First-principles data

compound; space group; system; theory; remark; result
1T-PtTe2; -; neutral Pt_{i} defect, 27-atom cell; PW91; -; density of electronic states g(E) within roughly 0.4 eV on either side of the Fermi level 0.434 states/eV per atom
CuIn2Te4; I-4, no. 82; Hg_{In} defect (site 1 of 2), 1 in 10; PBE+D3(BJ); doubtful; density of electronic states g(E) within roughly 0.4 eV on either side of the Fermi level 0.476 states/eV per atom
Nb2WVO8; Cmm2, no. 35; -; r²SCAN; not the ground state; "density of electronic states g(E) within roughly 0.4 eV on either side of the Fermi level 0.251 states/eV per atom; spin polarization near the Fermi level 27.10 %; largest atomic spin magnetic moment 1.482 μ_B"
NbSbI; P-6m2; -; DFT-LDA; -; density of electronic states g(E) within roughly 0.4 eV on either side of the Fermi level 0.592 states/eV per atom
NbMoCSi; P3m1; B substituting for C, 11.1% B; r²SCAN; doubtful: the average over energy may be far from the value at the Fermi level itself, and can even change the other way; density of electronic states g(E) within roughly 0.4 eV on either side of the Fermi level 0.588 states/eV per atom
SiSn; Cm, no. 8; neutral O_{i} defect, 30-atom cell; LAK; -; density of electronic states g(E) within roughly 0.4 eV on either side of the Fermi level 0.060 states/eV per atom
W; Im-3m; -; SCAN; -; density of electronic states g(E) within roughly 0.4 eV on either side of the Fermi level 0.426 states/eV per atom
Mg2SnCdSe4; P4/mmm, no. 123; Cl_{Se} defect (next to 4 Cd and 2 Mg), 25% Cl; GGA-PBEsol; -; density of electronic states g(E) within roughly 0.4 eV on either side of the Fermi level 0.238 states/eV per atom
ZrMn4Al8; I4/mmm, no. 139; -; GGA-PBEsol; -; density of electronic states g(E) within roughly 0.4 eV on either side of the Fermi level 0.658 states/eV per atom
Mo6SnS8 Chevrel phase; -; Br_{S} defect (3-fold site), 1 in 16; GGA-PBE; doubtful; density of electronic states g(E) within roughly 0.4 eV on either side of the Fermi level 0.412 states/eV per atom
Ti2InN; P63/mmc; Zn substituting for In, 12.5% Zn; GGA-PBEsol; -; density of electronic states g(E) within roughly 0.4 eV on either side of the Fermi level 0.492 states/eV per atom
A15 Nb3Ga; -; -; DFT-LDA; -; density of electronic states g(E) within roughly 0.4 eV on either side of the Fermi level 1.260 states/eV per atom
aurostibite (AuSb2); -; Ge_{Sb} defect, 1 in 16; GGA-PBEsol; -; density of electronic states g(E) within roughly 0.4 eV on either side of the Fermi level 0.435 states/eV per atom
Nb2CAs MAX phase; -; N_{C} defect, 12.5% N; AM05; -; density of electronic states g(E) within roughly 0.4 eV on either side of the Fermi level 0.376 states/eV per atom
IrCoAl4; P4/mmm, no. 123; neutral V_{Ir} defect, 24-atom cell; GGA-PBEsol; -; density of electronic states g(E) within roughly 0.4 eV on either side of the Fermi level 0.428 states/eV per atom
CuNiSe2; P3m1; -; r²SCAN; -; density of electronic states g(E) within roughly 0.4 eV on either side of the Fermi level 0.534 states/eV per atom